DFT results

Crystal & System & Method & Hirshfeld charge on the Mo in the first reactant [e] & Si-Si distance (reacting bond in the second reactant) [Å] & Si-Si Mayer bond order (reacting bond in the second reactant) & Hirshfeld charge on the Si at the reaction site in the second reactant [e] \\
\hline
the gas-phase reaction Mo(cyclo[CH2CHCHCHCHCHCH])(CO)2 + Si(OH)3(Si(OH)3) → Mo(cyclo[CH2CHCHCHCHCHCH])(Si(OH)3)2(CO)2 & second reactant: a molecular model of an oxygen vacancy, which is an Si-Si bond; surface modeled: silica & ωB97X-D3(BJ) & 0.37 & 2.32 & 0.88 & 0.42 \\